Simulation summary

r2SCAN predicts that a sheet of SnZnS2 (two layers, parallel, S over a hollow) has an electronic DOS in a window of about ±0.2 eV centered on the Fermi energy of 0.218 states/eV per atom.